| compound | system | functional | remark | result |
|---|---|---|---|---|
| a-Ga<sub>2</sub>O<sub>3</sub> | O atom (bonded to 3 Ga at 1.85 to 1.87 Å), sample 2, generated by quenching, no defect introduced | r2SCAN with semicore states | such values missed their lab check; a learned potential made the glass | NQCC C_Q for ¹⁷O 5.82 MHz |
| amorphous InGaZnO4 | O atom (bonded to 2 Ga and 1 Zn; 3.77 Å from the defect) at an O vacancy holding one H (charge -1; as H on metal; the missing O was bonded to 1 Ga and 2 Zn; nearest metals Zn at 1.9 Å, Ga at 2.0 Å, Zn at 2.1 Å, Ga at 2.6 Å and Zn at 2.9 Å) | r2SCAN | such values missed their lab check; a learned potential made the glass; metals trap two of the electrons, and in HSE06 such forms are almost never as stable as charge +1; includes a lasting rearrangement of the glass | NQCC C_Q for ¹⁷O 5.27 MHz; EFG tensor asymmetry 0.05 |
| amorphous multicomponent oxide with In, Ga and Zn cations in a mole ratio of 1:1:4 | O atom (bonded to 1 Ga and 3 Zn at 1.91 to 2.13 Å), sample 4, generated by quenching, no defect introduced | r2SCAN | such values missed their lab check; a learned potential made the glass | NQCC C_Q for ¹⁷O 3.04 MHz; EFG tensor asymmetry 0.05 |
| amorphous In-Ga-Zn oxide (In:Ga:Zn = 4:2:3) | O atom (bonded to 3 In; 2.86 Å from the defect) at an O vacancy (charge +2; the missing O was bonded to 3 In; nearest metals In at 2.3 Å, In at 2.4 Å, In at 2.7 Å, Ga at 3.0 Å and Zn at 3.1 Å) | HSE06 on r2SCAN geometries | such values missed their lab check; a learned potential made the glass; includes a lasting rearrangement of the glass | NQCC C_Q for ¹⁷O 5.59 MHz |
| amorphous multicomponent oxide with In, Ga and Zn cations in a mole ratio of 1:3:2 | O atom (neighbours Ga at 1.88 Å (which has 4 O), Ga at 1.90 Å (4 O), Zn at 1.96 Å (4 O); 3.41 Å from the defect) at an O vacancy holding one H (charge +1; as H on metal; the missing O was bonded to 1 In, 1 Ga and 2 Zn; nearest metals Ga at 1.8 Å, Zn at 1.9 Å, In at 2.4 Å, Zn at 2.6 Å and Ga at 3.6 Å) | HSE06 on r2SCAN geometries | such values missed their lab check; a learned potential made the glass | NQCC C_Q for ¹⁷O 3.79 MHz; EFG tensor asymmetry 0.46 |
| non-crystalline In-Ga oxide of metal composition In:Ga = 3:1 | O atom (bonded to 4 In; 3.48 Å from the defect) at an O vacancy (charge +2; the missing O was bonded to 2 In and 2 Ga; nearest metals In at 2.2 Å, Ga at 2.4 Å, In at 2.5 Å, Ga at 2.6 Å and Ga at 3.4 Å) | LAK on r2SCAN geometries | such values missed their lab check; a learned potential made the glass; includes a lasting rearrangement of the glass | NQCC C_Q for ¹⁷O -1.77 MHz |
| non-crystalline In-Ga oxide of metal composition In:Ga = 1:5 | O atom (bonded to 3 Ga at 1.84 to 1.98 Å) (the 4th highest in coupling of 4 such), sample 1, generated by quenching, no defect introduced | HSE06 on r2SCAN geometries | such values missed their lab check; a learned potential made the glass | NQCC C_Q for ¹⁷O 5.51 MHz |
| non-crystalline In-Ga oxide of metal composition In:Ga = 2:1 | O atom (bonded to 1 In and 2 Ga; 3.04 Å from the defect) at an O vacancy holding one H (charge +1; as H on metal; the missing O was bonded to 2 In and 1 Ga; nearest metals In at 1.9 Å, In at 2.1 Å, Ga at 2.6 Å, Ga at 3.1 Å and Ga at 3.3 Å) | r2SCAN | such values missed their lab check; a learned potential made the glass | NQCC C_Q for ¹⁷O 5.28 MHz; EFG tensor asymmetry 0.27 |
| amorphous In-Ga-Zn oxide (In:Ga:Zn = 1:3:6) | O atom (bonded to 1 In, 1 Ga and 1 Zn; 2.88 Å from the defect) at an O vacancy (charge +2; the missing O was bonded to 1 Ga and 3 Zn; nearest metals Zn at 2.2 Å, Ga at 2.5 Å, Zn at 2.6 Å, Zn at 2.7 Å and Zn at 3.4 Å) | HSE06 on r2SCAN geometries | such values missed their lab check; a learned potential made the glass | NQCC C_Q for ¹⁷O 6.03 MHz |
| amorphous multicomponent oxide with In, Ga and Zn cations in a mole ratio of 5:1:3 | O atom (bonded to 1 In, 1 Ga and 1 Zn; 3.23 Å from the defect) at interstitial H (charge -1; as H on metal; nearest metals In at 1.8 Å, In at 2.3 Å, In at 2.4 Å, Zn at 2.7 Å and In at 3.4 Å) | LAK on r2SCAN geometries | such values missed their lab check; a learned potential made the glass; usually not the lowest form at this charge; includes a lasting rearrangement of the glass | NQCC C_Q for ¹⁷O 4.20 MHz |
| amorphous In-Zn oxide (In:Zn = 1:1) | O atom (bonded to 4 In; 3.98 Å from the defect) at interstitial H (charge +1; as a hydroxyl; nearest metals Zn at 2.3 Å, Zn at 2.5 Å, In at 2.6 Å, Zn at 2.9 Å and In at 2.9 Å) | LAK on r2SCAN geometries | such values missed their lab check; a learned potential made the glass; the sign means little, as η is near 1 | NQCC C_Q for ¹⁷O -2.50 MHz |
| a-In<sub>2</sub>O<sub>3</sub> | O atom (neighbours In at 2.02 Å (which has 6 O), In at 2.04 Å (5 O), In at 2.18 Å (6 O); 3.59 Å from the defect) at interstitial H (charge -1; as H on metal; nearest metals In at 1.8 Å, In at 2.2 Å, In at 2.8 Å, In at 3.4 Å and In at 3.5 Å) | r2SCAN | such values missed their lab check; a learned potential made the glass; usually not the lowest form at this charge | NQCC C_Q for ¹⁷O 3.92 MHz; EFG tensor asymmetry 0.48 |
| amorphous In-Ga-Zn oxide (In:Ga:Zn = 2:1:1) | O atom (of a hydroxyl; neighbours Ga at 1.87 Å (which has 4 O), In at 2.15 Å (4 O); H at 1.007 Å; 1.01 Å from the defect) at an O vacancy holding two H (charge +2; as one H on metal and a hydroxyl; the missing O was bonded to 1 In, 1 Ga and 2 Zn; nearest metals In at 1.8 Å, Zn at 2.0 Å, Zn at 2.2 Å, Ga at 2.4 Å and Zn at 3.6 Å) | HSE06 on r2SCAN geometries | such values missed their lab check; a learned potential made the glass | NQCC C_Q for ¹⁷O 6.32 MHz; EFG tensor asymmetry 0.33 |
| amorphous multicomponent oxide with In, Ga and Zn cations in a mole ratio of 2:1:2 | O atom (bonded to 1 In, 1 Ga and 2 Zn at 1.87 to 2.21 Å), sample 2, generated by quenching, no defect introduced | HSE06 on r2SCAN geometries | such values missed their lab check; a learned potential made the glass | NQCC C_Q for ¹⁷O 2.80 MHz |
| amorphous multicomponent oxide with In, Ga and Zn cations in a mole ratio of 10:1:1 | O atom (bonded to 4 In at 2.15 to 2.29 Å), sample 1, generated by quenching, no defect introduced | LAK on r2SCAN geometries | such values missed their lab check; a learned potential made the glass | NQCC C_Q for ¹⁷O 1.14 MHz |
| amorphous multicomponent oxide with In, Ga and Zn cations in a mole ratio of 3:1:2 | O atom (bonded to 1 In, 1 Ga and 2 Zn; 3.92 Å from the defect) at interstitial H (charge -1; as a hydroxyl; nearest metals Ga at 2.5 Å, In at 2.8 Å, Zn at 2.8 Å, Zn at 3.2 Å and Ga at 3.3 Å) | HSE06 on r2SCAN geometries | such values missed their lab check; a learned potential made the glass; it may ionize in a larger cell; metals trap two of the electrons, and in HSE06 such forms are almost never as stable as charge +1 | NQCC C_Q for ¹⁷O 1.87 MHz |